DFT results

[B2GP-PLYP-D3(BJ)//ωB97X-D3(BJ)] ionizing electron–ScBr2(NH2) collision producing ScBr2 + NH2⁺ + 2e in the gas phase (remark: not checked against measurements): reaction threshold energy from thermochemistry at 0 K = 15.55 eV